Simulation summary

ThIr3P (space group I4mm) by isotropic Eliashberg theory in PBEsol → superconducting transition temperature from isotropic Eliashberg theory 0.6 K
MgRa2 (space group I4/mmm, No. 139) by isotropic Eliashberg theory in PBEsol → superconducting transition temperature from isotropic Eliashberg theory 0.0 K
HfTaNb4 (space group P2/m) by isotropic Eliashberg theory in PBEsol → superconducting transition temperature from isotropic Eliashberg theory 11.6 K
LiRh6Si4 (space group P-6m2, No. 187) by isotropic Eliashberg theory in PBEsol → superconducting transition temperature from isotropic Eliashberg theory 0.0 K
HfHg (space group P4/nmm) by isotropic Eliashberg theory in PBEsol → superconducting transition temperature from isotropic Eliashberg theory 3.9 K
Nb6TeZn (space group Pm-3, No. 200) by isotropic Eliashberg theory in r2SCAN → superconducting transition temperature from isotropic Eliashberg theory 11.4 K
CHfNNb (space group P4/mmm, No. 123) by isotropic Eliashberg theory in PBEsol → superconducting transition temperature from isotropic Eliashberg theory 9.6 K
Ag3Na2Pd (space group R-3m, No. 166) by isotropic Eliashberg theory in PBEsol → superconducting transition temperature from isotropic Eliashberg theory 0.0 K
AgPd2Ra2 (space group Immm, No. 71) by isotropic Eliashberg theory in PBEsol → superconducting transition temperature from isotropic Eliashberg theory 0.0 K
Al2DyLa5 (space group P21/m, No. 11) by isotropic Eliashberg theory in r2SCAN → superconducting transition temperature from isotropic Eliashberg theory 4.5 K
Ba3Pd2 (space group R3m) by isotropic Eliashberg theory in PBEsol → superconducting transition temperature from isotropic Eliashberg theory 0.0 K
C2IrY (space group Amm2, No. 38) by isotropic Eliashberg theory in PBEsol → superconducting transition temperature from isotropic Eliashberg theory 0.4 K
shandite-type Pb2Rh3Se2 by isotropic Eliashberg theory in PBEsol → superconducting transition temperature from isotropic Eliashberg theory 0.5 K